Rh3 adsorbed on NH₂-terminated α-cristobalite SiO₂(101) with 4.9 groups per nm², no chemical reaction with the support / PBEsol (remark: the same calculation in r2SCAN+rVV10 missed its lab check; may include a change of the surface itself; rests on an intact structure that is metastable against reacting with the surface; the surface is metastable, as it has a lower form) / energy of the heaped or upright form less the flat-lying form: -0.48 eV